Calculations on C3 Ta2 Ti1 (space group P$\bar{3}$m1, No. 164) with PBE yield a density of states within about 0.2 eV of the Fermi energy of 0.316 states/eV per atom.
With PBEsol, we obtain for B4 Fe2 Mo1 (space group Immm, No. 71) a density of states within about 0.2 eV of the Fermi energy of 0.537 states/eV per atom, a spin polarization near the Fermi level of -62.85 % and a largest single-site spin moment (m$_{max}$) of 0.724 Bohr magnetons.